Calculated properties

PBE predicts that Ce₂TiAlO₆ (cerium titanium aluminum oxide) (P4/mmm) has a net magnetic moment μ of 0.30 μ_B/atom.
PBE+U gives MgFe₄Ag₃O₈ (magnesium iron silver oxide) (C2/m) an atomic volume of 11.5 Å³ per atom.
PBE gives V2AuAl4 (Cmcm) a net magnetic moment μ of 0.00 μ_B/atom.
LDA predicts that Ga₂AlN₃ (gallium aluminum nitride) (I-4m2) has an elastic stiffness constant C33 of 284.8 GPa and an elastic stiffness constant C44 of 164.8 GPa.
PBE predicts that Li₂ScSbS₄ (C2/m) has an atomic volume of 19.4 Å³ per atom.
PBEsol gives FePd intermetallic (P6₃/mmc) (+2% biaxial strain in (0001), no Poisson relaxation) a DOS within ~0.2 eV of EF of 0.842 states/eV per atom, an average Fermi velocity of 3.483 10⁵ m/s, a spin polarisation near the Fermi level of -65.21 %, a maximum site-projected spin moment of 2.911 μB and a half-trace of the in-plane stress tensor (compression negative) of 7.986 GPa. Experimentally, unstrained FePd (CuAuI type, P4/mmm) has an ordered moment of 2.85 μB (for Fe).
PBE gives Fe2GaAl (P4/mmm) (remark: without LO-TO splitting) an ω_max(Γ) of 313 1/cm.
r²SCAN gives K₂TiMoO₆ (potassium titanium molybdenum oxide) (P4/mmm) (pressurized to 15 GPa) a unit-cell edge length a of 3.823 angstrom, a cell length c of 7.688 angstrom, a theoretical density of 4.701 g/cm3, a mean nearest-neighbour (NN) spacing of 2.040 angstrom, a shortest bond length from O to its first coordination sphere of 1.845 angstrom and a largest O–ligand distance in the first coordination shell of 1.999 angstrom.